Computed values

compound & case & theory & remark & ¹⁷O quadrupole coupling C_Q (eQV_zz/h) [MHz] & asymmetry parameter η of the electric field gradient tensor \\
\hline
non-crystalline InGaZnO$_4$ & O atom (bonded to 1 In, 1 Ga and 2 Zn; 3.89 Å from the defect) at interstitial H (charge -1; as a hydroxyl; nearest metals Ga at 2.5 Å, Ga at 2.7 Å, In at 2.8 Å, Ga at 3.2 Å and Zn at 3.2 Å) & DFT (r2SCAN) & such values missed their lab check; a learned potential made the glass; it may ionize in a larger cell; metals trap two of the electrons, and in HSE06 such forms are almost never as stable as charge +1; includes a lasting rearrangement of the glass & 3.26 & 0.84 \\